Simulation summary

Within ωB97M(2)//PBE0-D3(BJ), the gas-phase reaction ZnH(NEtMe) → ZnH2 + MeN=CHMe (remark: not checked against measurements) is found to have an enthalpy of activation at 298 K (one step) of 166.5 kJ/mol.
Within PBE0-D3(BJ)//ωB97X-D3(BJ), ion-pair production in the gas phase (e + SnBr3I → SnBr3⁺ + I⁻ + e) (remark: not checked against measurements) is found to have a thermochemical threshold at 0 K of 7.63 eV.